Computed values

[r²SCAN] orthorhombic ScPtAs in Pnma: crystal density = 10.22 g/cm3, energy relative to the most stable decomposition products = 81 meV/atom, crystal binding energy relative to isolated atoms = 5.38 eV per atom, total DOS at the Fermi energy = 0.04 per eV per atom
[r²SCAN+rVV10] monoclinic MoBrF₂ in C2/m: crystal density = 4.74 g/cm3, energy relative to the most stable decomposition products = 65 meV/atom, crystal binding energy relative to isolated atoms = 4.24 eV per atom
[r²SCAN+U] orthorhombic Cs₂NiCoO₄ in Cmc2₁: crystal density = 4.86 g/cm3, energy relative to the most stable decomposition products = 49 meV/atom
[r²SCAN+U] monoclinic NiMnO(PO₄) in C2/c: crystal density = 4.31 g/cm3, energy relative to the most stable decomposition products = 7 meV/atom
[r²SCAN+U+rVV10] tetragonal CoIBr in I4₁22: crystal density = 4.29 g/cm3
[r²SCAN] monoclinic RuO(PO₄) in C2/c: crystal density = 4.17 g/cm3, energy relative to the most stable decomposition products = -25 meV/atom, crystal binding energy relative to isolated atoms = 5.08 eV per atom
[GGA-PBE] SrIrSi3 in I4mm: crystal density = 6.55 g/cm3, crystal binding energy relative to isolated atoms = 5.13 eV per atom, total DOS at the Fermi energy = 0.36 per eV per atom
[GGA-PBE] Ba2LuWO6 in Fm-3m: crystal density = 8.22 g/cm3, energy relative to the most stable decomposition products = 18 meV/atom, crystal binding energy relative to isolated atoms = 6.36 eV per atom, total DOS at the Fermi energy = 0.30 per eV per atom